Computed values

According to LDA, CoZrH3 [No. 63] (remark: doubtful) has a V/N of 7.4 Å3/atom.
At the HSE06@PBE level, Rb2PbCdCl6 [P4/mmm] (at 1.5 GPa) shows a theoretical direct band gap of 2.790 eV.